optB88-vdW//rev-vdW-DF2 predicts that C₂H₂* on Al-terminated θ-CuAl₂(001) with 5.5 N* per nm² already present (slab area 1.46 × 10⁻¹⁴ cm² per cell) (remark: the same calculation in rev-vdW-DF2 missed its lab check on clean surfaces; the surface itself rearranges; the layer rearranges into a higher form than its reference, and a lower one may exist; an adsorbed state may be short-lived) has a surface binding energy of the adsorbate, Eb (negative if bound) of -2.34 eV and a ΔE_ads relative to the clean surface (positive = weaker adsorption) of -0.09 eV.
optB88-vdW//rev-vdW-DF2 gives RhH(CO)₄ adsorbed on the Rh(111) surface precovered with 6.0 × 10^14 CO/cm² (slab area 1.01 × 10⁻¹⁴ cm² per cell) (remark: the same calculation in rev-vdW-DF2 missed its lab check on clean surfaces; a ligand is bound by another atom than usual; an adsorbed state may be short-lived; it may split as it lands) a surface binding energy of the adsorbate, Eb (negative if bound) of -3.26 eV.
RPBE//rev-vdW-DF2 predicts that MoO₂I₂ adsorbed on the Mo(321) surface precovered with 12.6 × 10^14 NH/cm² (slab area 1.11 × 10⁻¹⁴ cm² per cell) (remark: the same calculation in rev-vdW-DF2 missed its lab check on clean surfaces; it may split as it lands) has a surface binding energy of the adsorbate, Eb (negative if bound) of -2.26 eV.
HSE06-D3//r2SCAN+rVV10 predicts that SiH2(NHtBu)2 adsorbed on bare wurtzite ZnO(10-10) (0.54 intact molecules per nm²) (remark: not checked against measurements; at best metastable, as a reacted form is lower in r2SCAN+rVV10) has an adsorption energy, negative when adsorption is favourable of -3.12 eV.
RPBE-D3//r2SCAN+rVV10 predicts that Hf(NMe2)4 adsorbed on GaN(10-10), with one F on each top Ga and one H on each top N (1.01 intact molecules per nm²) (remark: not checked against measurements; at best metastable, as a reacted form is lower in r2SCAN+rVV10) has an adsorption energy, negative when adsorption is favourable of -1.17 eV.
HSE06-D3//r2SCAN+rVV10 predicts that C₂H₆ adsorbed on the hydroxylated (110) surface of rutile SnO₂ carrying 4.7 terminal and 4.7 bridging OH per nm² (0.78 intact molecules per nm²) (remark: not checked against measurements; depends on the slab's thickness) has an adsorption energy, negative when adsorption is favourable of -0.27 eV.
optB88-vdW//rev-vdW-DF2 predicts that Mo((CH3)3CN)2(N(CH3)2)2 adsorbed on Si-terminated tetragonal MoSi2(112) precovered with 3.6 I per nm² (slab area 1.65 × 10⁻¹⁴ cm² per cell) (remark: the same calculation in rev-vdW-DF2 missed its lab check on clean surfaces) has a surface binding energy of the adsorbate, Eb (negative if bound) of -2.85 eV.
RPBE//rev-vdW-DF2 gives HfCp2Cl2 adsorbed on Hf/N-terminated HfN(100) (remark: the same calculation in rev-vdW-DF2 missed its lab check) a surface binding energy of the adsorbate, Eb (negative if bound) of -0.60 eV and an energy of formation from Hf(s), CH₄(g), HCl(g) and H₂(g) of 7.87 eV.
r2SCAN+rVV10 in VASP predicts that SiMe2(NMe2)2 adsorbed on θ-TaN(0001), with a full layer of NH in the places of the next N (coverage 1.12 per nm², intact) (remark: not checked against measurements; may be in another magnetic state; an idealized termination) has an adsorption energy, negative when adsorption is favourable of -0.70 eV.
ωB97M-V//r2SCAN+rVV10 gives BCl3 adsorbed on fluorinated bixbyite In2O3(111), with 10.1 F per nm² (coverage 0.56 per nm², intact) (remark: not checked against measurements; one of several forms of this termination; a bond of the surface opens) an adsorption energy, negative when adsorption is favourable of -1.71 eV.
optB88-vdW//rev-vdW-DF2 gives H₂O on ruthenium(101̄5) with a Me-amd precoverage of 2.4 per nm² (1.69 nm² cell, Me-amd: N,N'-dimethylacetamidinate) (remark: the same calculation in rev-vdW-DF2 missed its lab check on clean surfaces) a surface binding energy of the adsorbate, Eb (negative if bound) of -0.65 eV.
r2SCAN+rVV10 gives SiH(NMe2)3 adsorbed on fluorinated β-Ga2O3(010), with 2.9 terminal F and 8.7 bridging F per nm² (coverage 0.73 per nm², intact) (remark: not checked against measurements; the surface is metastable, as it has a lower form) an adsorption energy, negative when adsorption is favourable of -2.97 eV.